First-principles data

Task: estimate the HSE06 on r²SCAN geometries result for an O atom (bonded to 2 In and 1 Ga; 3.20 Å from the defect) at an O vacancy holding one H (charge -1; as H on metal; the missing O was bonded to 2 Ga and 1 Zn; nearest metals Zn at 1.6 Å, Ga at 1.8 Å, Ga at 1.9 Å, Zn at 3.2 Å and In at 3.3 Å) in amorphous InGaZnO4 (remark: such values missed their lab check; a learned potential made the glass; it may ionize in a larger cell; metals trap two of the electrons, and in HSE06 such forms are almost never as stable as charge +1; the sign means little, as η is near 1).
Answer: oxygen-17 quadrupolar coupling C_Q 3.95 MHz